Simulation summary

DFT (PBEsol) predicts that the (010) surface of Rb2Au2SeTe (space group Amm2) (14.0 Å film) (remark: doubtful: the cells may differ in a second way, such as a distortion that only some of them made, so their differences needn't come from the stated change) has an electron affinity of 2.73 eV.